First-principles data

LDA predicts that NaIrSSe (R3m, No. 160) has a theoretical band gap of 0.29 eV.